Calculated properties

- MgPb2S2Se (space group Imm2), +1.5% biaxial strain in the (100) plane, other dimensions held: optB86b-vdW calculated direct gap E$_g$,dir 1.128 eV
- tin monoxide, atomically thin sheet: HSE06@PBE calculated direct gap E$_g$,dir 3.671 eV